Simulation summary

Within PBEsol, Reuss's bound at 300 K, epsilon-ZrH2 (I4/mmm) is found to have a PBEsol Reuss bulk modulus KR at room temperature of 126 GPa. When it is measured, the bulk modulus is 125 GPa.

Within PBEsol, Reuss's bound at 300 K, hexagonal RbHgAs (No. 194) is found to have a PBEsol Reuss bulk modulus KR at room temperature of 23 GPa.

Within PBEsol, Reuss's bound at 300 K, Y2Au2Cd (P4/mbm) is found to have a PBEsol Reuss bulk modulus KR at room temperature of 84.4 GPa.

Within PBEsol, Reuss's bound at 300 K, tetragonal Fe4ZnB4 (No. 115) is found to have a PBEsol Reuss bulk modulus KR at room temperature of 207.5 GPa.

Within PBEsol, Reuss's bound at 300 K, cubic Ca2RuH6 (No. 225) is found to have a PBEsol Reuss bulk modulus KR at room temperature of 54 GPa.

Within PBEsol, Reuss's bound at 300 K, tetragonal DyMg5CuAg3 (No. 99) is found to have a PBEsol Reuss bulk modulus KR at room temperature of 52.6 GPa.

Within PBEsol, Reuss's bound at 300 K, orthorhombic Zr3As2 (No. 62) is found to have a PBEsol Reuss bulk modulus KR at room temperature of 132.9 GPa.

tetragonal Mg4CuTl5 (No. 83) was studied in PBEsol, Reuss's bound at 300 K, where its PBEsol Reuss bulk modulus KR at room temperature equals 36.1 GPa.

tetragonal CaPd2As2 (No. 139) was studied in PBEsol, Reuss's bound at 300 K, where its PBEsol Reuss bulk modulus KR at room temperature equals 92 GPa.

orthorhombic TbAl4 (No. 74) was studied in PBEsol, Reuss's bound at 300 K, where its PBEsol Reuss bulk modulus KR at room temperature equals 76 GPa.

CsCl-type ErMg was studied in PBEsol, Reuss's bound at 300 K, where its PBEsol Reuss bulk modulus KR at room temperature equals 43.4 GPa.

rhombohedral LiLaI2 (No. 166) was studied in PBEsol, Reuss's bound at 300 K, where its PBEsol Reuss bulk modulus KR at room temperature equals 31 GPa.

Within PBEsol, Reuss's bound at 300 K, K2P3 (Fmmm) is found to have a PBEsol Reuss bulk modulus KR at room temperature of 15.5 GPa.

tetragonal LaB2C2 (No. 127) was studied in PBEsol, Reuss's bound at 300 K, where its PBEsol Reuss bulk modulus KR at room temperature equals 152 GPa.

hexagonal Ti3Nb2Si3C (No. 193) was studied in PBEsol, Reuss's bound at 300 K, where its PBEsol Reuss bulk modulus KR at room temperature equals 177.3 GPa.

tetragonal NdIrSi3 (No. 107) was studied in PBEsol, Reuss's bound at 300 K, where its PBEsol Reuss bulk modulus KR at room temperature equals 133 GPa.

tetragonal AcNbO4 (No. 88) was studied in PBEsol, Reuss's bound at 300 K, where its PBEsol Reuss bulk modulus KR at room temperature equals 106 GPa.

orthorhombic DyPtGa (No. 62) was studied in PBEsol, Reuss's bound at 300 K, where its PBEsol Reuss bulk modulus KR at room temperature equals 119.9 GPa.

rhombohedral YThCTe (No. 160) was studied in PBEsol, Reuss's bound at 300 K, where its PBEsol Reuss bulk modulus KR at room temperature equals 96 GPa.

Within PBEsol, Reuss's bound at 300 K, orthorhombic Ca3Au6Ga5 (No. 71) is found to have a PBEsol Reuss bulk modulus KR at room temperature of 79.2 GPa.

Within PBEsol, Reuss's bound at 300 K, cubic Mg3Rh4As (No. 229) is found to have a PBEsol Reuss bulk modulus KR at room temperature of 148.2 GPa.

Within PBEsol, Reuss's bound at 300 K, tetragonal BaHfN2 (No. 129) is found to have a PBEsol Reuss bulk modulus KR at room temperature of 107 GPa.

Within PBEsol, Reuss's bound at 300 K, hexagonal Sc2AlB6 (No. 191) is found to have a PBEsol Reuss bulk modulus KR at room temperature of 189.4 GPa.

Within PBEsol, Reuss's bound at 300 K, tetragonal PmRu2P2 (No. 139) is found to have a PBEsol Reuss bulk modulus KR at room temperature of 144 GPa.